Computed values

- oxygen vacancy near the interface between Al2O3 and As-terminated In0.5Ga0.5As(001), 1.8 Å into the amorphous Al2O3 from interface 1, the upper As-terminated (001) face of In0.5Ga0.5As against Al2O3, total charge +1, reaction: H in the O vacancy → the vacancy + H on a nearby anion: HSE06 (remark: one path at one site in one model; an end point may not be fully relaxed; may include a change elsewhere in the stack; the path dips below its end; not checked against measurements) reaction energy, ΔE 0.64 eV
- near-interface Si dangling bond (back bonds: 2 Si, 1 O) in SiO2 on Si(001), 1.2 Å into the Si from interface 1, total charge 0, reaction: Si• + NH3 → Si-NH2 + H: LC-ωPBE (remark: one path at one site in one model; the released atom ends up bonded, not free; an end point may not be fully relaxed; the path dips below its end; not checked against measurements) reaction energy, ΔE -0.16 eV